{"formula": "Hf2AuGa2", "sg": "P4/mbm, no. 127", "xc": "r²SCAN", "electric field gradient V_zz at Au [×10²¹ V/m²]": -6.42, "quadrupole asymmetry parameter for gold": 0.00}